Calculated properties

compound; space group; method; remark; mixing energy relative to GaAl3O6 and LuAl3O6 in the R-3 structure [meV per atom]
LuGaAl6O12; R3, rhombohedral; r2SCAN+D4; doubtful: it includes the strain energy of another functional's geometry; 1.027